Computed values

1. TiAl2 (Cmmm), vanadium atom occupying an Al lattice site (site 1 of 3), site fraction 1/24: r2SCAN+rVV10 (remark: doubtful) net spin moment of the cell 1.199 μB
2. La2NiSn4 (Amm2): r2SCAN energy of formation -0.72 eV per atom
3. YScInN3 (Pmmn): LAK (remark: doubtful: it includes the strain energy of another functional's geometry) energy of formation -1.27 eV per atom
4. TiRuRhZn, slab model of the (110) surface, film thickness ~8 Å: vdW-DF-cx work function 4.28 eV
5. NaInGe (F-43m), Cd atom occupying a Na lattice site (CdNa), site fraction 1/8: r2SCAN lattice constant a 6.632 Å, mean distance from the doped site to its 4 nearest neighbours 2.803 Å, change in volume per atom 1.425 %
6. ordered Ga0.2Al0.8P0.2Sb0.8 (Cm): r2SCAN calculated widest gap near the Fermi level 0.778 eV, calculated gap between filled and empty levels 0.778 eV
7. CsInBr3 (P-1): TPSS (remark: doubtful: it includes the strain energy of another functional's geometry) energy of formation -1.34 eV per atom
8. TaPd6Cu5 (Cmmm): PET-OMAD-S (machine-learned potential) energy of formation -0.26 eV per atom
9. TaAs2 (tantalum diarsenide) (C2/m), neutral Ta-on-As antisite (TaAs) (8-fold site), 36-atom supercell, Ta-rich conditions: r2SCAN+D3(BJ) defect formation energy 2.53 eV
10. Zr2Sn(101) (I4/mmm), 13.8 Å thick film: r2SCAN work function 3.08 eV
11. NiAu3As8 (R-3), neutral Au vacancy (VAu), 24-atom cell, chemical potentials of the pure elements: optB88-vdW (remark: doubtful: it includes the strain energy of another functional's geometry) defect formation energy 1.06 eV
12. Ag2CdSiS4 (Pmn21), Bi substituting for S (site 1 of 3), 1 in 16: r2SCAN+D3(BJ) substitution energy 2.70 eV
13. AlBiSe, Pb atom occupying a Bi lattice site (PbBi) in a sheet, site fraction 1/12: LDA calculated widest gap near the Fermi level 0.494 eV, calculated gap between filled and empty levels 0.000 eV
14. Co3Zn(11-20) (P-6m2), 5.0 Å thick film: HSE12s (remark: doubtful: it includes the strain energy of another functional's geometry) surface energy 1.04 J/m²
15. ordered InSn0.5Si0.5O3 (P31m): MACE-MPA-0 (machine-learned potential) volume 16.4 Å³ per atom
16. Ta8Zn, (110) film, about 14 Å thick, with Nb for the outermost Ta: r2SCAN work function 4.70 eV
17. VSe2 (vanadium(IV) selenide) (P-6m2), 2D form, 1 layer thick: HSE06+D3 electron affinity 5.24 eV
18. Y4Ga2O(100) (I4/mmm), 11.2 Å thick film: r2SCAN+D3(BJ) surface energy 1.34 J/m²
19. LaZnC (C2/m), Al atom occupying a Zn lattice site (AlZn), site fraction 1/8: PBEsol density of states within about 0.4 eV of the Fermi level 0.654 states/eV per atom
20. Mg5Zn (P4/mmm): PET-OMat-S (machine-learned potential) volume 21.4 Å³ per atom
21. CaYRh2 (P4/mmm), (110) surface, 7.1 Å film: PBEsol density of states within about 0.2 eV of the Fermi level 0.704 states/eV per atom
22. Ta6Cu3Pd (Amm2): EAM (force field) volume 16.2 Å³ per atom
23. Hf3Zr3AuSb2 (P31m), Bi atom occupying a Sb lattice site (BiSb), site fraction 1/6: PET-OMat-S (machine-learned potential) substitution energy 1.03 eV
24. TiNi4Al5 (P4/mmm): PBEsol density of states within about 0.4 eV of the Fermi level 0.515 states/eV per atom
25. ordered Ga0.8Al0.2P0.4Sb0.6 (Cm), N atom occupying a P lattice site (NP) (next to 1 Al and 3 Ga), site fraction 1/6: r2SCAN lattice constant a 7.133 Å, lattice constant b 4.119 Å, lattice constant c 16.95 Å, mean distance from the doped site to its 4 nearest neighbours 2.116 Å, change in volume per atom -3.081 %
26. FrK2F3 (P-3m1): PBEsol bulk modulus 29 GPa
27. Fe2Pd3Ni(100) (C2/m), 15.8 Å thick film: HSE06 net moment 1.45 μB per atom
28. Rh2AgSi (P4/mmm), (110) surface, 8.1 Å film: r2SCAN+SOC work function 4.81 eV
29. half-Heusler ZrIrAs (F-43m), Fe substituting for Ir, 1 in 8: SCAN+rVV10 calculated gap between filled and empty levels 0.000 eV
30. Sr2AuGe3 (Fmmm): PBEsol density of states within about 0.4 eV of the Fermi level 0.273 states/eV per atom
31. Hf4C3O (Cmmm), neutral interstitial C (C(i)), 32-site supercell: MS-PBEl density of states within about 0.4 eV of the Fermi level 0.211 states/eV per atom
32. LiAgPbMnCl6 (R3): PBEsol+U (remark: doubtful: it includes the strain energy of another functional's geometry) energy of mixing from Ag2PbMnCl6 and Li2PbMnCl6 in the R-3 structure 1.852 meV/atom